monoclinic S4Sn3Sr in Pm, No. 6
functional: r2SCAN+rVV10 and r2SCAN
remark: signs depend on the cell's orientation
e11 coefficient: -0.35 C m⁻²
e12 coefficient: -0.02 C m⁻²
e13 coefficient: 0.03 C m⁻²
e15 coefficient: -0.27 C m⁻²
e24 coefficient: -0.42 C m⁻²
e26 coefficient: -0.09 C m⁻²